DFT results

We ran r²SCAN+rVV10 on InLiTe (001) [P4/nmm, #129] and found that its ionization potential is 4.2 eV.

When Y2TiO5 [C2/c] is calculated with r²SCAN+rVV10, the calculated min. direct gap is 3.62 eV.